Simulation summary

Task: estimate the HSE06 on r2SCAN geometries result for an In atom (bonded to 5 O; 3.76 Å from the defect) at an O vacancy (charge 0; the missing O was bonded to 1 In and 3 Zn; nearest metals In at 1.5 Å, Zn at 1.5 Å, Zn at 2.4 Å, Zn at 2.9 Å and In at 3.5 Å) in amorphous 5:1:6 indium-gallium-zinc oxide (remark: such values missed their lab check, which had only other elements; a learned potential made the glass; it may ionize in a larger cell).
Answer: quadrupole coupling C_Q of ¹¹⁵In 81 MHz

Q: What does HSE06 on r2SCAN geometries give for an In atom (bonded to 5 O; 3.38 Å from the defect) at an O vacancy holding one H (charge +1; as H on metal; the missing O was bonded to 2 In, 1 Ga and 1 Zn; nearest metals Zn at 2.0 Å, In at 2.1 Å, Ga at 2.3 Å, In at 2.5 Å and Zn at 3.2 Å) in amorphous 3:1:2 indium-gallium-zinc oxide (remark: such values missed their lab check, which had only other elements; a learned potential made the glass)?
A: The quadrupole coupling C_Q of ¹¹⁵In is 120 MHz.